First-principles data

Compound & Symmetry & Case & Theory & Remark & DOS near E$_{F}$ (about ±0.2 eV) [states/eV per atom] \\
\hline
(11$\bar{2}$0) rhombohedral PtCoO$_{2}$ surface & R$\bar{3}$m, rhombohedral & 5.6 Å thick layer & PBEsol & - & 0.647 \\
(0001) rhombohedral Zr$_{3}$CN surface & R$\bar{3}$, rhombohedral & 10.5 Å thick layer & PBE & - & 0.720 \\
(010) monoclinic PdTeSe surface & C2/m, monoclinic & 7.9 Å thick layer & RPBE & - & 0.534 \\
(10$\bar{1}$0) trigonal Pt$_{2}$Al$_{3}$ surface & P$\bar{3}$m1, trigonal & 7.3 Å thick layer & rSCAN & - & 0.242 \\
(010) orthorhombic ZrTiSi$_{2}$ surface & Pmc2$_{1}$, orthorhombic & 15.5 Å thick layer & PBE & - & 0.647 \\
(001) tetragonal PaC$_{2}$ surface & I4/mmm, tetragonal & 6.1 Å thick layer & r²SCAN & - & 1.302 \\
trigonal Cu$_{3}$Bi$_{2}$ & P$\bar{3}$m1, trigonal & freestanding sheet, 2-layer stack & PBEsol+D3 & doubtful & 0.393 \\
WTa & Cmmm & (010) surface, 13.7 Å film & PBE & - & 0.819 \\
monoclinic TiSnS$_{4}$ & P2/m, monoclinic & freestanding sheet, 1L nanosheet & PBE+D3(BJ) & - & 0.119 \\
FePTe3 & C2/m & sheet, 2 layers & optB86b-vdW & doubtful & 0.588 \\
(100) delta-Ni$_{2}$Si surface & - & 4.9 Å thick layer & PBEsol & - & 0.735 \\
tetragonal SnSb & P4/mmm, tetragonal & - & LDA & - & 0.569 \\
(0001) CrSi2-type TaGe$_{2}$ surface & - & 6.7 Å thick layer & PBE & - & 0.933 \\
rhombohedral RuMo & R$\bar{3}$m, rhombohedral & - & PBEsol & - & 1.061 \\
TaNbC2 & R-3m & (10-10) surface, 4.6 Å film & vdW-DF-cx & - & 0.480 \\
ZnSb2 & Pa-3 & (001) surface, 16.4 Å film & r2SCAN+D4 & - & 0.414 \\
(10$\bar{1}$0) hexagonal Ta$_{2}$NbN$_{3}$ surface & P$\bar{6}$2c, hexagonal & 13.6 Å thick layer & r²SCAN & - & 0.312 \\
rock-salt ZrC & Fm-3m & (001) surface, 14.0 Å film & PBE & - & 0.163 \\
MgAl$_{5}$ & - & film, in (010) orientation,, thickness ≈ 7 Å, indexed as {110} in the underlying cubic cell, In substituted for the outermost Al & PBE+D4 & - & 0.441 \\
C54 TiSi2 & Fddd & (001) surface, 4.2 Å film & PBEsol & - & 0.793 \\
(101) tetragonal CuO surface & P4$_{2}$/mmc, tetragonal & 10.3 Å thick layer & WC & - & 0.615 \\
orthorhombic WMo & Imma, orthorhombic & - & PBE & - & 0.524 \\
(10$\bar{1}$0) hexagonal close-packed Ru surface & - & 7.1 Å thick layer & PBEsol & - & 1.455 \\
tetragonal AlCu & P4/mmm, tetragonal & - & RPBE+D3 & - & 0.362 \\